First-principles data

amorphous InGaZnO4 quenched at 270 K/ps, Ga atom (bonded to 5 O; 3.06 Å from the defect) at an O vacancy holding two H (charge 0; as two H on metals; the missing O was bonded to 2 In, 1 Ga and 1 Zn; nearest metals Ga at 1.8 Å, In at 2.2 Å, In at 2.3 Å, Zn at 2.3 Å and In at 3.6 Å) / HSE06 on r2SCAN geometries (remark: such values missed their lab check; a learned potential made the glass; the sign means little, as η is near 1) / ⁷¹Ga quadrupolar coupling constant C_Q: 11.8 MHz